1. CoGeO₆Te (space group P4₂nm, no. 102), gap: HSE06, wavelength: 589, thickness: 500: r2SCAN+U with independent particles and HSE06's gap linear absorption coefficient at a wavelength of 589 nm 0.06 per μm, theoretical maximum solar cell efficiency for a film 500 nm thick 6.5 %, independent-particle electronic dielectric constant 4.26
2. CoO₄Sc₂ (space group Fd3̄m, no. 227), gap: HSE06, wavelength: 589, thickness: 500: r2SCAN+U with independent particles and HSE06's gap linear absorption coefficient at a wavelength of 589 nm 0.00 per μm, theoretical maximum solar cell efficiency for a film 500 nm thick 0.0 %, independent-particle electronic dielectric constant 3.90, Abbe number 35.0